CsPaH2F8 [P-3] / r2SCAN+SOC / valence-band spin splitting Δv 0.00 meV / coefficient α of the SOC-induced valence-band spin splitting 0.00 eV Å / magnitude of the conduction-band spin splitting 0.00 meV / spin-splitting parameter α of the conduction band 0.00 eV Å